Formula; Symmetry; Case; Functional; Result
h-BN; -; Be-on-B substitution complexed with an Al-on-B substitution, at the measured lattice, charge 0, spin 1/2, about C1 symmetry, nucleus: N with 3 B at 1.43 to 1.47 Å, 2.46 Å from the atom with the most spin; HSE06 hybrid DFT; "isotropic ¹⁴N hfcc 2.86 MHz; ¹⁴N anisotropic hyperfine constant b (A∥ = a + 2b) 1.54 MHz; ¹⁴N quadrupole coupling constant e²qQ/h 0.49 MHz; EFG asymmetry (V_xx − V_yy)/V_zz 0.88; N↑ − N↓ in the atom's Voronoi cell 0.025 electrons; s-orbital spin population in the atom's PAW sphere 0.001 electrons"
hexagonal GaN; -; Zn-on-Ga substitution complexed with a Mg-on-Ga substitution, charge -1, spin 1/2, about C1 symmetry, nucleus: N with 3 Ga at 1.92 to 1.94 Å and 1 Zn at 2.01 Å, 3.15 Å from the atom with the most spin; DD-PBE0 on HSE06 geometries; "isotropic ¹⁴N hfcc 9.93 MHz; ¹⁴N anisotropic hyperfine constant b (A∥ = a + 2b) 7.07 MHz; ¹⁴N quadrupole coupling constant e²qQ/h 0.67 MHz; N↑ − N↓ in the atom's Voronoi cell 0.136 electrons"
wurtzite AlN; P63mc; Pd on Al's site, charge +1, spin 1, about C3v symmetry, nucleus: N with 3 Al at 1.93 to 1.94 Å and 1 Pd at 2.00 Å, 2.0 Å from the atom with the most spin; HSE06 hybrid DFT; "isotropic ¹⁴N hfcc 0.63 MHz; ¹⁴N anisotropic hyperfine constant b (A∥ = a + 2b) -1.86 MHz; ¹⁴N quadrupole coupling constant e²qQ/h 5.05 MHz; EFG asymmetry (V_xx − V_yy)/V_zz 0.00; N↑ − N↓ in the atom's Voronoi cell -0.009 electrons; PAW-sphere p spin population of the atom -0.008 electrons"